{"formula": "Ni7Cu5", "sg": "Pmm2", "xc": "r2SCAN+rVV10", "density of states within about 0.4 eV of the Fermi level [states/eV per atom]": 0.882, "spin polarisation near the Fermi level [%]": -62.25, "largest spin moment on one atom [μB]": 0.691}